Simulation summary

* CsCl-type ruthenium aluminide, S_Al: GGA-PBEsol (remark: not checked against measurements) isotropic principal value of the elastic dipole (positive if it expands the crystal) -3.7 eV
* Al substituting for Co at the Σ9 (221)[1-10] symmetric tilt grain boundary in fluorite CoSi2, substituting for Co 0.5 Å from the boundary plane, one solute atom per 1.27 nm²: r²SCAN (remark: not checked against measurements; the solute relaxes over 1 Å off that site) segregation energy from a substitutional site in bulk CoSi2 (negative if bound) -0.42 eV
* CCCHCHCCO(ads) → CCHCHCC(ads) + CO(ads) on Mo(111): RPBE//rev-vdW-DF2 (remark: not checked against measurements) reaction energy (each species adsorbed separately) 0.43 eV
* TaN [P-6m2], free-standing 0.73 nm thick (11-20) film, 5 atomic layers: RPBE on rescaled r2SCAN geometries (remark: this method missed its lab check on elements' work functions) work function 4.24 eV
* an O vacancy with added H near the interface of amorphous HfO2 on amorphous In3GaZn2O8, 0.5 Å into the amorphous In3GaZn2O8 from interface 1: TASK (remark: one site in one model; a metastable level in HSE06; the passivant doesn't stay bonded at the defect; the same calculation in HSE06 missed its lab check) transition level above valence band of amorphous In3GaZn2O8 (+3/+2) 1.37 eV, transition level above valence band of amorphous In3GaZn2O8 (+2/+1) 0.26 eV
* interstitial F at the Σ9 (221)[1-10] symmetric tilt grain boundary in CsCl-type NiAl, most stable site, one solute atom per 0.74 nm²: r²SCAN shortest F-Al distance from the solute 1.82 Å, shortest F-Ni distance from the solute 2.35 Å, Bader charge of the F solute -1.03 e, Voronoi volume of the F solute 11.7 Å³
* Ti5Si3 [P63/mcm], dissolved Zn, rich limits set by the pure elements or spontaneous vacancies, ignoring other compounds: PBEsol on r2SCAN geometries (remark: not checked against measurements) equilibrium activation energy of diffusion as an interstitial, from its most stable site (Ti-rich) 2.43 eV, equilibrium activation energy of diffusion as an interstitial, from its most stable site (Si-rich) 1.75 eV
* the first transition state in the aqueous cleavage of the Si-C bond of Si(CH2SiH3)F2-CH2SiH3 (a cluster model of SiC or SiCO) by OH⁻, 3 further explicit waters, etchant at 1 mol/L, associative path; at this point: Si-O forms and H transfer: B3LYP-D4/C-PCM Si-C distance (bond to the leaving group) 1.851 Å, magnitude of the imaginary frequency 112 cm-1, Si-O distance (forming bond) 2.422 Å, angle between the forming bond and the bond to the leaving group 82 degrees
* out-diffusion of hydrogen at the (111) face of iridium, H coverage 15.5 atoms/nm² (9 per cell), most weakly bound atom moving from its most stable subsurface site (depth ≤ 2.15 Å) to its most stable surface site, the rest staying adsorbed: BEEF-vdW on rescaled rev-vdW-DF2 geometries (remark: not checked against measurements; a lower route may have been missed) overall barrier (without zero-point energy) 0.00 eV
* reaction cyclo[CH2CH2CH2CHCHCH]* → chd* + H* on Si-terminated Mo5Si3(110), chd: 1,3-cyclohexadiene: optB88-vdW//rev-vdW-DF2 (remark: the same calculation in rev-vdW-DF2 missed its lab check) activation barrier from the adsorbed reactant 0.69 eV
* polar orthorhombic Hf0.5Zr0.5O2 with Ti substituting for 6.25% of the cations, single-domain (111) epitaxial film at +1% in-plane biaxial strain, single Hf15Zr15Ti2O64 SQS, 1 ∥ long axis, 3 ∥ polarization defined relative to the fluorite phase: r2SCAN+rVV10 (remark: not checked against measurements) elastic constant C44 86 GPa, elastic constant C55 71 GPa, elastic constant C66 119 GPa
* neutral Fe atom interacting with a neutral Sn atom in vacuum, for the lowest-energy unrestricted determinant found: scalar-relativistic r2SCAN expectation value of S² (0.3 Å apart) 1.00, expectation value of S² (0.35 Å apart) 2.01, expectation value of S² (0.4 Å apart) 2.14, expectation value of S² (0.45 Å apart) 6.01, expectation value of S² (0.5 Å apart) 2.01, expectation value of S² (0.6 Å apart) 0.00
* cubic diamond (carbon), V_C-N_C, lowest-energy configuration for each charge state: HSE change in formation energy at a hydrostatic volume change of -1.5% (charge -1, Fermi level at the valence band top) -9 meV, change in formation energy at a hydrostatic volume change of +1.5% (charge -1, Fermi level at the valence band top) -2 meV, change in formation energy at -2% biaxial strain in the (001) plane in the most favourable orientation (charge -1, Fermi level at the valence band top) -226 meV, change in formation energy at +2% biaxial strain in the (001) plane in the most favourable orientation (charge -1, Fermi level at the valence band top) -314 meV, change in formation energy at -1% strain under uniaxial stress along [110] in the most favourable orientation (charge -1, Fermi level at the valence band top) -106 meV, change in formation energy at +1% strain under uniaxial stress along [110] in the most favourable orientation (charge -1, Fermi level at the valence band top) -111 meV
* gaseous MoCl3(PMe3), name: trichloro(trimethylphosphine)molybdenum: B2GP-PLYP-D3(BJ)//ωB97X-D3(BJ) (remark: not checked against measurements; a ground state's spin is unsure) vertical ionization energy 6.95 eV, adiabatic ionization energy 6.41 eV, vertical electron affinity 1.11 eV, adiabatic electron affinity 2.09 eV
* a-InZnO (In:Zn = 1:3), In atom (bonded to 5 O; 3.69 Å from the defect) at an O vacancy (charge 0; the missing O was bonded to 1 In and 3 Zn; nearest metals Zn at 1.7 Å, In at 1.9 Å, Zn at 2.1 Å, Zn at 2.4 Å and Zn at 3.2 Å): r²SCAN (remark: such values missed their lab check, which had only other elements; a learned potential made the glass; it may ionize in a larger cell) quadrupole coupling C_Q of ¹¹⁵In 173 MHz, field-gradient asymmetry η 0.30
* dibarium nitride [R-3m, No. 166]: PBEsol + Boltzmann transport with electron-phonon scattering (remark: the same calculation in r2SCAN missed its lab check; without dispersion, so weakly bound layers or chains may lie too far apart) phonon-limited resistivity at 295 K (along a) 80.5 μΩ cm, phonon-limited resistivity at 295 K (along c) 505 μΩ cm, phonon-limited resistivity at 295 K (from the conductivity's mean over directions) 112 μΩ cm, electron mean free path at 295 K, as ρλ over the phonon-limited resistivity 2.39 nm